Q: What does RPBE//r2SCAN+rVV10 give for the etch step (*Ge)SiF3 + F2(g) → *GeF + SiF4(g) (F2 breaking the last Si-Ge back bond; once the site has reacted with 2 F2; Ge in place of two of the site's Si neighbours) on Si(100)-(2×1), with one F on each dimer atom (1.18 nm² cell) (remark: not checked against measurements)?
A: The reaction energy from the separated reactants to the separated products is -7.04 eV.

Task: estimate the rev-vdW-DF2//r2SCAN+rVV10 result for the reaction [C2F3O2]* + Hf(NMe2)4 → NMe2* + [C2F3O2]Hf(NMe2)3 (Hf(NMe2)4 = tetrakis(dimethylamido)hafnium) at a full inhibitor layer of CF3COOH (bound by CF3COOH + OH* → C2O2F3* + H2O; 3.4 per nm²) on amorphous SiO₂ film surface with an areal OH density of 4.1/nm² (1.45 nm² cell) (remark: not checked against measurements; one patch of a glass that a learned potential made; the by-product is still bonded; the slab has a lower form).
Answer: energy of the intermediate complex still containing the by-product with respect to the isolated reactants -0.67 eV